Simulation summary

When Au_Ta in trirutile Ta2VO6 (1 in every 8 substituted) is calculated with DFT-PBEsol (remark: not the ground state), the cell spin magnetic moment is 8 Bohr magnetons and the maximum local spin moment is 1.677 Bohr magnetons.

We ran PET-MAD-S 1.6 (machine-learned potential) on La3PdPt3Ga4 (Imm2) and found that its G_VRH is 16.41 GPa, its aggregate Young's modulus Y (VRH) is 46.26 GPa, its max. Γ phonon freq. (computed cell) is 204.1 cm⁻¹, its La3Pd4Ga4–La3Pt4Ga4 mixing energy (Immm endmembers as reference) is -19.00 meV/atom, its VRH Poisson's ratio is 0.410 and its vL (polycrystal) is 3.315 km/s.

We ran DFT-r2SCAN on Mg2Zn8Se8TeS (C2) and found that its directional harmonic mean hole mass ⟨1/mh*⟩⁻¹ is 0.358 mₑ and its MgZn4Se4Te–MgZn4Se4S mixing energy (Imm2 endmembers as reference) is 1.221 meV/atom.

We ran DFT-HSE06 on Hf5Ti3C8 (P1) and found that its density of electronic states g(E) within roughly 0.4 eV on either side of the Fermi level is 0.105 states/eV per atom.

When the (110) surface of Fe2Pd3Au (P4/mmm) (5.8 Å film) is calculated with DFT-PBEsol (remark: doubtful), the density of electronic states g(E) within roughly 0.2 eV on either side of the Fermi level is 0.804 states/eV per atom and the degree of spin polarisation around EF is -52.55 %.

When the NaLiTe (010) surface (Pnma) (9.1-Å-thick slab) is calculated with rSCAN, the ionisation energy is 4.86 eV.

We ran DFT (LDA) on the BiAs3Se6 (010) surface (P21/m) (7.7-Å-thick slab) (remark: doubtful: it includes the strain energy of another functional's geometry) and found that its surface energy γ is 0.41 J m-2.

When Mg7Au (Fm-3m) is calculated with DFT-r2SCAN (remark: doubtful), the density of electronic states g(E) within roughly 0.4 eV on either side of the Fermi level is 0.455 states/eV per atom.

When a neutral Cd-on-Hg antisite in Cd2HgSeTe2 (Cm) (36-atom cell, from the pure elements) is calculated with r²SCAN+SOC (remark: doubtful: it includes the strain energy of another functional's geometry), the E_form is -0.76 eV.

We ran HSE06+D3(BJ) on F_O in OsOCl2 (Immm) (1 in every 9 substituted) (remark: doubtful) and found that its substitution energy E_sub is -0.21 eV.

When PdGa3Sn (P21/m) is calculated with DFT-PBEsol, the E_f is -0.27 eV per atom.

When a neutral Ga-on-P antisite in In2GaPSb2 (P3m1) (24-atom cell) is calculated with r²SCAN+D3(BJ) (remark: doubtful: the moment doesn't fit the electron count, so bands are partly filled on this k-mesh), the cell spin magnetic moment is 0.555 Bohr magnetons and the maximum local spin moment is 0.066 Bohr magnetons.